Calculated properties

With HSE, we obtain for O interstitial near the interface of noncrystalline SiO$_2$ on noncrystalline InGaZnO$_4$ (model 2) (in InGaZnO$_4$ (amorphous), d = 4.0 Å from interface 2, bonded neighbours 2 In + 1 Zn and 2 In + 1 Zn in charge states +2 and -2, respectively) (remark: one site in one model; shallow levels aren't counted; the defect moves or rebonds away from this site) an equilibrium charge state for E$_F$ = E$_{VBM}$ of a-InGaZnO$_4$ of 2 e and a stable defect charge for the Fermi level at the bottom of the conduction band of amorphous InGaZnO$_4$ of -2 e.